Compound	Symmetry	measured	Method	Static dielectric constant
anatase TiO2	I41/amd	static permittivity = 31 (anatase, average over directions)	DFT (LDA)	43